Calculated properties

Crystal & Space group & Case & Theory & Computed E$_g$ [eV] & experimental value \\
\hline
intermetallic IrIn$_2$ & P4/mmm, tetragonal & - & optB88-vdW & 0.00 & - \\
Sn$_3$Si$_2$Ge & Imm2, orthorhombic & (001)-plane biaxial strain: -1.5%, cell clamped out of plane & LAK & 0.82 & - \\
intermetallic Nb$_3$Mo$_3$CuAl & Pmm2, orthorhombic & - & DFT-LDA & 0.00 & - \\
Sr2SnSiO6 & P21 & - & HSEsol & 4.27 & - \\
sodium platinum selenide (Na$_2$PtSe$_2$) & Cmc2$_1$, orthorhombic & +1.2% axial strain in the [010] direction & evGW@r2SCAN & 2.33 & - \\
Ta3Sn & Pm-3n & -2.4% biaxial strain in the (001) plane & HSE06 hybrid DFT & 0.00 & unstrained Ta3Sn (A15, Pm-3n): band gap = 0 eV (a metal, no gap) \\
cadmium aluminum oxide (CdAl$_2$O$_4$) & P$\bar{4}$2m, tetragonal & lattice parameters set to CdGa$_2$O$_4$ values & DFT-LDA & 2.10 & - \\
perovskite KMgF$_3$ & Pm$\bar{3}$m, cubic & +3.38% shear deformation between [001] and [110] & HSEsol & 9.54 & - \\